DFT results

formula; space group; system; functional; remark; result
mixed OH- and H-terminated Ge(100)-(2×1), one of each on every dimer, OH all on one side of the dimer row; -; reaction O-H* + AlCl3 → O-AlCl2* + HCl (first ligand exchange), 1.28 nm² simulation cell; r2SCAN+rVV10; -; "ZPE contribution to the surface reaction barrier E_a, referenced to the adsorbed reactant -0.12 eV; ZPE correction to the transition state energy, referenced to the separated reactants -0.06 eV; ZPE shift of the initial-state adsorption energy (before reaction) 0.06 eV; ZPE contribution to the overall reaction energy, with reactants and products both at infinite separation -0.07 eV"
ClF3(ads) on TiN(111) with NH termination, one NH on every next nitrogen lattice site; -; coverage 1.08 per nm², reacted: split into F2Cl (on Ti) and F (on Ti), 1 Cl-F bond opened; r2SCAN+rVV10; an idealized termination; change in nonlocal dispersion energy on adsorption -0.11 eV
reaction CF3NO(g) + e⁻ → CF3N⁺(g, rearranged) + O⁻(g) + e⁻; -; parent molecule: trifluoronitrosomethane; ωB97M-V//ωB97X-D3(BJ); not checked against measurements; reaction threshold energy from thermochemistry at 0 K 14.65 eV
polar orthorhombic hafnium dioxide; #29; vacancy-hydrogen pair (V_O–H_i), charge +1, at a 3-fold site of O, C1 symmetry, local vibrational mode: the 2nd highest of 3; r²SCAN; the H fills the vacancy; mode frequency (harmonic) 981 cm^-1
GeBr4 adsorption complex on clean Cu(111); -; coverage 1.14 per nm², reacted: split into GeBr2 (on Cu) and 2 × Br (on Cu), 2 Br-Ge bonds opened; vdW-DF2; -; closest bonding distance of adsorbate Ge to surface Cu 2.54 Å
dissociative electron attachment to gas-phase CHCl2I yielding CCl2I⁻ + H; -; -; r2SCAN-D4//ωB97X-D3(BJ); not checked against measurements; reaction threshold energy from thermochemistry at 0 K 1.54 eV
a-InGaZnO4 at a low density of 5.24 g/cm³; -; "O atom (neighbours Ga at 1.87 Å (which has 4 O), In at 2.06 Å (4 O), Zn at 2.14 Å (4 O); 2.46 Å from the defect) at an O vacancy (charge +2; the missing O was bonded to 2 Ga and 1 Zn; nearest metals Zn at 1.7 Å, Ga at 2.6 Å, Ga at 2.8 Å, Ga at 3.6 Å and Ga at 3.7 Å)"; r2SCAN with a full core hole; "such values missed their lab check; a learned potential made the glass; includes a lasting rearrangement of the glass"; "defect-induced shift of the same atom's O K-edge onset -0.01 eV; O K-edge absorption centroid shift relative to the same atom without the defect -0.55 eV"
amorphous SiO2 with 4.1 OH/nm²; -; reaction OH* + CF3COOH → O2CCF3* + H2O, 1.45 nm² periodic slab model; optB88-vdW//r2SCAN+rVV10; "not checked against measurements; one patch of a glass that a learned potential made; the slab has a lower form"; "E(adsorbed products) − E(separated reactants) -0.62 eV; ΔE_rxn (separated reactants → separated products) 0.03 eV; reaction energy including product desorption, relative to the separated reactants, with the surface annealed -0.14 eV; by-product desorption energy 0.65 eV"